With r2SCAN, we obtain for tetragonal HfO$_2$ (ε$_{biax}$ = +1.2% in the (100) plane) a strain energy of 2.808 meV per atom and an average in-plane stress (tensile positive) of 3.272 GPa. With HSEsol, we obtain for NbIrCo$_2$ (P4/mmm) (ε$_{biax}$ = -0.8% in the (110) plane) an average volume per atom of 12.2 A^3/atom. Calculations on LiCaCoH$_6$ (F-43m) with LAK yield a formation enthalpy of -0.47 eV per atom. Calculations on LaTiPt$_2$Zn (I-4m2) ((100)-plane biaxial strain: +2.25%, cell clamped out of plane) with r2SCAN (remark: without LO-TO splitting) yield a maximum zone-center phonon frequency (no LO-TO splitting) of 208 cm^-1. Calculations on Cu$_2$Au$_2$Ag (C2/c) (ε$_{biax}$ = +0.75% in the (001) plane) with r2SCAN yield an average volume per atom of 15.3 A^3/atom. With vdW-DF-cx, we obtain for ZrAgIn2 (P4/mmm) (remark: doubtful: it includes the strain energy of another functional's geometry) a formation enthalpy of -0.29 eV per atom. With SevenNet-0 (machine-learned potential), we obtain for TiMo$_2$RuN$_2$ (Imm2) a K$_0$ of 200 GPa. With PET-OMat-S (machine-learned potential), we obtain for V$_4$NbC$_4$ (I4/m) (remark: without LO-TO splitting) a maximum zone-center phonon frequency (no LO-TO splitting) of 701 cm^-1.